Calculated properties

HSE06 with spin-orbit coupling gives AgGaAl4S8 (space group P-42m) a difference between the direct and fundamental band gaps (HSE06+SOC) of 0.23 eV and a SOC-induced band gap narrowing (HSE06) of 0.01 eV.